Computed values

two-atom system of uncharged Rb and Ir in free space, lowest-lying state found, measured from the free-atom dissociation limit; scalar-relativistic PBE0 (remark: not checked against measurements); interatomic potential energy U(r) at r = 0.35 Å 9668.8 eV; interatomic potential energy U(r) at r = 0.4 Å 6654.8 eV; interatomic potential energy U(r) at r = 0.45 Å 4686.6 eV; interatomic potential energy U(r) at r = 0.5 Å 3325.8 eV; interatomic potential energy U(r) at r = 0.6 Å 1759.5 eV; interatomic potential energy U(r) at r = 0.7 Å 1009.8 eV
two-atom system of uncharged Ge and Nb in free space, lowest-lying state found, measured from the free-atom dissociation limit; scalar-relativistic r2SCAN (remark: not checked against measurements); interatomic potential energy U(r) at r = 0.7 Å 614.8 eV; interatomic potential energy U(r) at r = 0.8 Å 368.9 eV; interatomic potential energy U(r) at r = 0.9 Å 232.3 eV; interatomic potential energy U(r) at r = 1 Å 149.7 eV; interatomic potential energy U(r) at r = 1.1 Å 97.18 eV; interatomic potential energy U(r) at r = 1.2 Å 62.59 eV
two-atom system of uncharged He and Br in free space, lowest-lying state found, measured from the free-atom dissociation limit; scalar-relativistic r2SCAN (remark: not checked against measurements); interatomic potential energy U(r) at r = 0.07 Å 8452.3 eV; interatomic potential energy U(r) at r = 0.1 Å 4952.5 eV; interatomic potential energy U(r) at r = 0.125 Å 3448.9 eV; interatomic potential energy U(r) at r = 0.15 Å 2505.4 eV; interatomic potential energy U(r) at r = 0.2 Å 1432.6 eV; interatomic potential energy U(r) at r = 0.25 Å 891.0 eV
two-atom system of uncharged Si and Sb in free space, lowest-lying state found, measured from the free-atom dissociation limit; scalar-relativistic MP2 (remark: not checked against measurements); interatomic potential energy U(r) at r = 0.7 Å 484.2 eV; interatomic potential energy U(r) at r = 0.8 Å 293.8 eV; interatomic potential energy U(r) at r = 0.9 Å 181.6 eV; interatomic potential energy U(r) at r = 1 Å 116.0 eV; interatomic potential energy U(r) at r = 1.1 Å 76.20 eV; interatomic potential energy U(r) at r = 1.2 Å 50.91 eV